Li3NaSe6Zr2 (C2) / r2SCAN / E_f: -1.5 eV per atom
ordered HgS0.8Se0.2 (I4/mmm) / AM05 / electronic density of states near the Fermi level (within about 0.2 eV): 0.449 states/eV per atom
wurtzite FH4N, at 9 GPa / HSE06 / relative volume change: -24.49 %
Na2P2Th (P-3m1) / PBEsol (remark: without LO-TO splitting) / highest phonon wavenumber at q = 0 (without LO–TO splitting): 259 1/cm
Al2AsO8P (Cmmm), in the Al2PSbO8 lattice / LDA / calculated band-gap energy: 0.7 eV
Pb3C2Ge (Imm2) / LDA (remark: without LO-TO splitting) / highest phonon wavenumber at q = 0 (without LO–TO splitting): 517 1/cm
CMgN2 (R-3m) / PET-OMat-S (machine-learned potential) / average κL at room temperature: 17.02 W/(m K) / phonon thermal conductivity κph in the plane normal to c at room temperature: 15.75 W/(m K) / c-axis κ_lat at room temperature: 19.57 W/(m K) / κl,avg (300 K, no isotope scattering): 17.51 W/(m K)
ordered Sn0.125Si0.875 (P3m1), -0.8% uniaxial strain parallel to [1-100] / r2SCAN / lattice constant a: 3.902 Å / c lattice constant: 13.05 Å / calculated density: 3.027 g/cm^3 / nearest-neighbor distance averaged over all atoms: 2.384 Å / minimum first-shell distance around Si: 2.349 Å / longest Si bond length in the first coordination shell: 2.595 Å